Simulation summary

a-In–Ga–Zn–O with cation ratio In:Ga:Zn = 2:1:2, O atom (bonded to 1 In, 1 Ga and 1 Zn; 3.26 Å from the defect) at interstitial H (charge -1; as a hydroxyl; nearest metals In at 2.6 Å, Zn at 2.7 Å, In at 2.7 Å, In at 2.7 Å and In at 2.8 Å) by r2SCAN (remark: not checked against measurements; a learned potential made the glass; it may ionize in a larger cell; metals trap two of the electrons, and in HSE06 such forms are almost never as stable as charge +1; includes a lasting rearrangement of the glass; without the cell's charged background, about 0.2 eV higher per unit of positive charge; with the core hole its sign may differ) -> initial-state O 1s binding-energy shift (relative to its element's mean in the defect-free film) -0.25 eV, initial-state O 1s binding-energy shift (relative to the same atom without the defect) -0.19 eV
Ir(111), with a quarter layer of O in fcc hollows (2×2), surface O atom (bonded to Ir, and to C of the adsorbate; 0.8 Å above the adsorbate-free surface's top heavy atom) beside intact adsorbed hexafluorobutadiene, coverage 0.98 per nm² by RPBE ΔSCF on r2SCAN+rVV10 geometries (remark: its lab check passed, but had no case like this; at best metastable, as a reacted form is lower; a bond of the surface opens) -> core-level O 1s binding energy (from the Fermi level, calibrated to one measured line) 530.61 eV
Ta2N [P-31m, trigonal], nickel substitutional on tantalum by RPBE on r2SCAN geometries (remark: not checked against measurements) -> solution energy (against bulk Ni and bulk Ta) 2.01 eV
RuCp2 adsorbate on the bare Ru(0001) surface, molecularly adsorbed at 0.99 per nm² by r2SCAN+rVV10 (remark: this method missed its lab check; partly dissociated, with a bond stretched by over 18%; at best metastable, as a reacted form is lower in r2SCAN+rVV10) -> adsorption energy (negative if bound) -1.80 eV